DFT results

formula; case; method; remark; shortest O–La bond length [Å]; longest O-La bond distance [Å]; bond length between surface O and adsorbate Si [Å]
hydroxylated hexagonal La2O3(0001) surface at a coverage of 10.0 OH nm⁻²; "surface O atom (bonded to 3 La, and to Si of the adsorbate; 0.1 Å below the adsorbate-free surface's top heavy atom) beside reacted SiH2I2 (split into H2ISi (on O) and I (on La)), adsorbate coverage of 0.83 per nm²"; r2SCAN+rVV10; "one of several forms of this termination; the surface is metastable, as it has a lower form; other products may be lower"; 2.58; 2.93; 1.60